{"formula": "Ta4Nb2MoWCo4", "sg": "Amm2", "xc": "optPBE-vdW", "density of states N(E) averaged over approximately EF ± 0.4 eV [states/eV per atom]": 0.950}